Simulation summary

half-Heusler MgPdSb by WC → density of states N(E) averaged over approximately EF ± 0.2 eV 0.409 states/eV per atom, avg. Fermi velocity vF 8.195 10⁵ m/s
TiWCuAl [F-43m] by DFT (LDA) → calculated VBM–CBM gap 0.0 eV